compound & space group & case & theory & hole effective mass (harmonic mean over directions) [m_0] \\
\hline
rhombohedral Be$_2$Zn$_3$S$_3$Te$_2$ & R3m & +5.4% [0001]/[1$\bar{1}$00] shear strain & r²SCAN+SOC & 0.290 \\